First-principles data

Formula & Symmetry & Case & Functional & CBM depth below vacuum [eV] \\
\hline
In2S3 & Cc & (010) surface, ending in InS2 over InS, from the bulk band edges & hybrid DFT (HSE06) & 4.27 \\
Cl2 Co2 O5 Sr3(110) slab & Imm2 & terminated by CoO over O, from the bulk band edges & r²SCAN+U & 4.96 \\
Ba3 Ca1 O9 Ru2(01-11) slab & P-3m1 & terminated by Ba$_{2}$O (out of Ba$_{3}$O) over O, from the bulk band edges & DFT (r2SCAN) & 1.80 \\
CuGaTeS & I212121 & (110) surface, ending in CuGaS2 over CuGaTe2, from the bulk band edges & DFT (r2SCAN) & 4.37 \\
Ba3Al2S6 & C2/c & (001) surface, ending in Ba over S, from the bulk band edges & hybrid DFT (HSE06) & 1.63 \\
Ge1 N4 Si1 Zn2(10-1) slab & P2$_{1}$ & terminated by N (out of ZnN) over Zn (out of ZnN) and Zn, from the bulk band edges & DFT (r2SCAN) & 3.54 \\
melilite-type Ba$_{2}$CoGe$_{2}$O$_{7}$(100) slab & - & terminated by O over Ba, from the bulk band edges & hybrid DFT (HSE06) & 2.39 \\
NiPtF6 & R-3 & (0001) surface, ending in half a plane of Ni over 3 F, from the bulk band edges & hybrid DFT (HSE06) & 6.85 \\
Ge1 Rb2 S3(11-1) slab & C2/m & terminated by Rb over S, from the bulk band edges & r²SCAN+rVV10 & 2.18 \\
C$_{22}$H$_{18}$CuN$_{10}$O$_{14}$S$_{4}$(1-10) slab & P-1 & terminated by O over half a layer of O$_{2}$N$_{2}$H$_{2}$, H, C$_{2}$O and N, from the bulk band edges & r²SCAN+rVV10 & 4.68 \\
Ca1 N2 O1 W1(010) slab & Pmc2$_{1}$ & terminated by O over Ca, from the bulk band edges & DFT (r2SCAN) & 3.28 \\
iron trigallide(111) slab & P4$_{2}$/mnm & terminated by half a layer of Ga over Ga, from the bulk band edges & DFT (r2SCAN) & 4.07 \\